Calculated properties

| compound | space group | functional | result |
|---|---|---|---|
| Rb2PbCeSe4 | P2/m | r2SCAN+rVV10 shifted to the HSE06 gap | refractive index at long wavelengths 2.56; electronic permittivity 6.57; refractive index at 589 nm 2.81; birefringence at long wavelengths 0.395; birefringence at 589 nm 0.406; onset of direct absorption at 1 per μm 1.58 eV |
| CaCoF5 | C2/c, monoclinic | r2SCAN+U shifted to the HSE06 gap | refractive index at long wavelengths 1.50; electronic permittivity 2.26; refractive index at 589 nm 1.52; birefringence at long wavelengths 0.095; birefringence at 589 nm 0.109; Abbe number 35 |
| CaGdLiS3 | C2/m, monoclinic | r2SCAN shifted to the HSE06 gap | refractive index at long wavelengths 2.32; electronic permittivity 5.37; refractive index at 589 nm 2.45; birefringence at long wavelengths 0.043; birefringence at 589 nm 0.054; onset of direct absorption at 1 per μm 2.87 eV |
| CrMoO6U | P-31c, trigonal | r2SCAN+U shifted to the HSE06 gap | refractive index at long wavelengths 2.49; electronic permittivity 6.21; refractive index at 589 nm 2.91; birefringence at long wavelengths 0.199; birefringence at 589 nm 0.264; onset of direct absorption at 1 per μm 1.87 eV |
| F4PdTl2 | C2/m, monoclinic | r2SCAN shifted to the HSE06 gap | refractive index at long wavelengths 1.87; electronic permittivity 3.50; refractive index at 589 nm 1.92; birefringence at long wavelengths 0.087; birefringence at 589 nm 0.099; Abbe number 24 |
| CaSb4Te7 | P-3m1, trigonal | r2SCAN+rVV10 shifted to the HSE06 gap | refractive index at long wavelengths 5.06; electronic permittivity 25.6; refractive index at 589 nm 5.20; birefringence at long wavelengths 0.497; birefringence at 589 nm 2.195; onset of direct absorption at 1 per μm 0.75 eV |
| C7H6FNS | P-1, triclinic | r2SCAN+rVV10 shifted to the HSE06 gap | refractive index at long wavelengths 1.89; electronic permittivity 3.59; refractive index at 589 nm 1.98; birefringence at long wavelengths 0.445; birefringence at 589 nm 0.536; Abbe number 13 |
| CFO3Tl3 | P63/m, hexagonal | r2SCAN shifted to the HSE06 gap | refractive index at long wavelengths 2.06; electronic permittivity 4.23; refractive index at 589 nm 2.13; birefringence at long wavelengths 0.148; birefringence at 589 nm 0.168; Abbe number 19 |
| Ba2Ca2BiSbO | I4mm | r2SCAN shifted to the HSE06 gap+SOC | refractive index at long wavelengths 3.04; electronic permittivity 9.22; refractive index at 589 nm 3.40; birefringence at long wavelengths 0.389; birefringence at 589 nm 0.119; onset of direct absorption at 1 per μm 0.49 eV |
| ZnSnGe2O6 | C2/c | r2SCAN shifted to the HSE06 gap | refractive index at long wavelengths 1.90; electronic permittivity 3.62; refractive index at 589 nm 1.96; birefringence at long wavelengths 0.090; birefringence at 589 nm 0.097; Abbe number 18 |
| Cs2PuSe4Y | P2/m, monoclinic | r2SCAN+rVV10 shifted to the HSE06 gap | refractive index at long wavelengths 2.26; electronic permittivity 5.12; refractive index at 589 nm 2.48; birefringence at long wavelengths 0.137; birefringence at 589 nm 0.273; onset of direct absorption at 1 per μm 2.10 eV |
| CO8Rb3V | Cm, monoclinic | r2SCAN shifted to the HSE06 gap | refractive index at long wavelengths 1.67; electronic permittivity 2.79; refractive index at 589 nm 1.70; birefringence at long wavelengths 0.031; birefringence at 589 nm 0.037; Abbe number 35 |